DFT results

## SnSr2Te3 [P-3m1, #164]
r2SCAN meta-GGA results
elastic stiffness c13: 27.66 GPa
elastic stiffness c33: 59.37 GPa
elastic stiffness c44: 32.77 GPa
polycrystalline Poisson's ratio ν (Hill average): 0.246
isotropic aggregate V_P: 3.620 km s⁻¹
polycrystalline transverse sound velocity: 2.101 km s⁻¹

## Ba2PdS [R-3m, #166]
DFT (PBEsol) results
theoretical E_g (direct): 0.715 eV

## 87R-CSi, (11-20) plane strained biaxially by +1.2%
DFT (PBEsol) results
theoretical band gap E_g: 1.75 eV
experimental value: unstrained CSi (6H, P63mc): band gap = 3.05 eV (298 K)

## GaInPSb [P-4m2, #115]
DFT (PBEsol) results
V/N: 26.9 A^3/atom